Formula  Symmetry  System  Method  Result  observed
orthorhombic FeAlSi2  Cmcm  -  TPSS  DOS near EF (about ±0.2 eV) 0.357 states/eV per atom  -
trigonal In3AlNP3  P3m1  -  GFN1-xTB (tight binding)  B0 68 GPa  -
A15 W  -  -2% axial strain in the [111] direction  GFN1-xTB (tight binding)  E(ε) − E(0) 1.955 meV per atom; σ (uniaxial, tension positive) -1.710 GPa  -
hexagonal BaS  P63/mmc  +2.25% [0001]/[11-20] shear strain  HSE  calculated band gap 2.85 eV  unstrained BaS (rock salt, Fm-3m): band gap = 3.8 eV (indirect)
monoclinic Pb6CdSnSe8  P2/m  -1% axial strain in the [100] direction  BEEF-vdW  volume 29.7 Å³ per atom  -
tetragonal LuCo2Ga2  I4/mmm  -  PET-OMat-S (machine-learned potential)  formation enthalpy -0.39 eV/atom  -
L12 TmIn3  -  -  PBEsol+SOC  magnetic moment 0.26 μB/atom  -
TiCu5  F-43m  +1.5% uniaxial strain along [110]  HISS  DOS near EF (about ±0.2 eV) 0.452 states/eV per atom; E(ε) − E(0) 1.543 meV per atom; σ (uniaxial, tension positive) 2.546 GPa  -